DFT results

GLLB-SC run on tetragonal CBrN (space group I4mm, no. 107), 4 GPa finished: calculated bandgap = 6.3 eV
SevenNet-l3i5 (machine-learned potential) run on trigonal NiCo₇Ir₂ (space group P3m1, no. 156), 20 GPa finished: V/N = 11 Å³/atom
PBEsol run on tetragonal Al₄CuIr₃ (space group P4/mmm, no. 123) finished: mean density of states in a window of roughly ±0.4 eV centred on EF = 0.217 states/eV per atom
r2SCAN run on tetragonal TaCs₃S₄ (space group I4̄2m, no. 121) finished: calculated smallest direct gap = 3.043 eV
PBEsol run on monoclinic Co₂Gd₂Mg₃ (space group C2/m, no. 12) finished: mean bond length between the Gd site and its 15 nearest neighbours = 3.239 angstrom
PET-OMat-S (machine-learned potential) run on orthorhombic Sn₂Cu₃Au₃ (space group Pmmm, no. 47) finished: K0 = 98 GPa
PBEsol run on tetragonal Ga₃MoZr₄ (space group I4/mcm, no. 140), 4 GPa finished: V/N = 18 Å³/atom
PBEsol run on MoPd2 (space group Fmmm), on the lattice of CrPd2 finished: mean density of states in a window of roughly ±0.4 eV centred on EF = 0.714 states/eV per atom